Computed values

Formula & Space group & Theory & Volume per atom [Å³/atom] \\
\hline
Ca$_2$AuCuP$_2$ (calcium gold copper phosphide) & P-6m2, hexagonal & PET-MAD-S 1.6 (machine-learned potential) & 19.7 \\